Formula; Space group; Case; Functional; Remark; Voronoi atomic spin population ρ [electrons]
diamond cubic Si; Fd-3m; Y on Si's site, charge 0, spin 1/2, about C1 symmetry, nucleus: Si with 4 Si at 2.36 to 2.37 Å, 3.07 Å from the atom with the most spin, mean of 2 alike; DD-PBE0 on HSE06 geometries; sensitive to the k-mesh; 0.023